GeSi3O8 (space group C2) by LDA → atomic volume 12.2 Å³/atom